Computed values

According to DFT-r2SCAN, sodium substituting for hafnium (NaHf) in monoclinic hafnium oxide [P2$_{1}$/c, No. 14] (spin state with total moment 1 μB for defect charge 0 and 0 μB for defect charge -1, metastable form of the defect at charge -1) (remark: the host also self-traps holes; such energies were too low in their lab check) has a vertical optical ionization energy, hole to the valence band, initial charge state 0 of 2.32 eV.